interstitial O near the interface of amorphous Al2O3 on amorphous In3GaZn2O8, 2.8 Å into the amorphous In3GaZn2O8 from interface 1, bonded to 1 In + 1 O + 1 Zn at charge +2, bonded to 1 Al + 2 In + 1 Zn at charge -2 by TASK (remark: one site in one model; the glass itself may hold the carrier; not converged with the cell's size; its depth differs with its charge; the same calculation in HSE06 missed its lab check) → transition level above valence band of amorphous In3GaZn2O8 (0/-2) 0.48 eV
N_O defect near the interface between amorphous HfO₂ and the amorphous In₃GaZn₂O₈ beneath it, site in the amorphous In₃GaZn₂O₈ film, 0.5 Å off interface 1, bonds to 1 gallium, 1 hafnium and 1 zinc by HISS (remark: one site in one model; a metastable level in HSE06; the glass itself may hold the carrier; includes a wider rearrangement of the stack; not converged with the cell's size; its depth differs with its charge; the same calculation in HSE06 missed its lab check) → transition level above valence band of amorphous In3GaZn2O8 (+5/+4) 2.43 eV